DFT results

Within DFT-r2SCAN, Ac(OH)3 in P63/m is found to have a mean Bader basin volume (Ac) of 20.5 Å³, a mean Bader basin volume (O) of 15.7 Å³ and a mean Bader basin volume (H) of 3.7 Å³.